r²SCAN run on SmAl₃B₄O₁₂ [R32] finished: shear modulus = 88 GPa, Young's modulus = 231 GPa
r2SCAN+rVV10 run on ZnLiCsTe₂ [I4̄m2] finished: computed band gap = 2.07 eV
r²SCAN run on TiLa₂N₃ [Immm] finished: shear modulus = 85 GPa, Young's modulus = 213 GPa
HSE run on Ag3SbO4 [P4122] finished: computed band gap = 1.18 eV
a learned potential, on slabs that it relaxed and DFT didn't run on Sn₂Ca₃O₇ [Cmc2₁] finished: mean surface energy of the equilibrium shape, from slabs that a learned potential relaxed and DFT didn't = 1.37 J/m², share of the equilibrium shape on its main form of face, from slabs that a learned potential relaxed and DFT didn't = 35 %, flatness of the equilibrium shape, from slabs that a learned potential relaxed and DFT didn't = 1.15, elongation of the equilibrium shape, from slabs that a learned potential relaxed and DFT didn't = 1.18, sphericity of the equilibrium shape, from slabs that a learned potential relaxed and DFT didn't = 0.90
r2SCAN+rVV10 run on Sc3Bi2Se [Fddd] finished: computed band gap = 0.00 eV
r2SCAN+rVV10 run on KMo3Te3 [P63/m], (10-10) surface finished: surface energy = 0.28 J/m²
r²SCAN run on In₂BaP₂ [P2₁/m] finished: density = 5.13 g/cm³, energy above competing phases = -16 meV/atom, cohesive energy = 3.49 eV/atom
r2SCAN+rVV10 run on CdTbCsTe₃ (0 1 0) surface [Cmcm] (remark: 4f levels left out) finished: semilocal electron affinity = 1.18 eV, semilocal ionisation energy = 2.85 eV
r2SCAN+rVV10 run on HgCu₂GeTe₃Se [Cm] finished: magnetic moment = 0.00 μB per atom
r²SCAN run on La2ZnTiO6 [P21/c], neutral O vacancy, O-rich finished: formation energy = 5.74 eV
r²SCAN run on Ni₅La₂B₄ (0 0 1) surface [C2/m], non-spin-polarized finished: work function = 2.55 eV